At the r2SCAN meta-GGA level, Cu2BSe3 [Cmc21] shows an interband ε<sub>2</sub> at 0.5 eV of 29, an interband ε<sub>2</sub> at 0.75 eV of 23, an interband ε<sub>2</sub> at 1 eV of 9.7, an interband ε<sub>2</sub> at 1.25 eV of 5.5, an interband ε<sub>2</sub> at 1.5 eV of 2.5 and an interband ε<sub>2</sub> at 2 eV of 0.63.

According to r2SCAN meta-GGA, tetragonal SrPdIn<sub>2</sub>Si [I4mm] has a bulk resistivity times mean free path along the axis where the product is largest of 15.4 ×10⁻¹⁶ Ω m².

According to r2SCAN meta-GGA, monoclinic Sr<sub>2</sub>ZnGa [P2<sub>1</sub>/m] has an elastic constant C<sub>46</sub> of 2.7 GPa.

At the r2SCAN meta-GGA level, hexagonal Pd<sub>6</sub>In<sub>2</sub>P [P-62m] shows a main component V<sub>zz</sub> of the EFG tensor at In of 9.18 ×10²¹ V/m², a η<sub>Q</sub>(In) of 0.00, a magnitude of C<sub>Q</sub>(In) of 171 MHz, an In NQR frequency ν<sub>NQR</sub> (highest line) of 28.6 MHz, a main component V<sub>zz</sub> of the EFG tensor at P of -0.28 ×10²¹ V/m² and a η<sub>Q</sub>(P) of 0.00.